First-principles data

Calculations on the (001) surface of Li3Ni4O8 (space group C2/m) with learned potential, on a structure that it relaxed and DFT didn't yield a H adsorption energy from a machine-learned potential (geometry optimized with that potential, not DFT) of -1.37 eV.